At the GGA-PBE level, PdSe (F-43m) (remark: doubtful: it includes the strain energy of another functional's geometry) shows a total-energy difference E − E_P42/m of 202.3 meV atom⁻¹.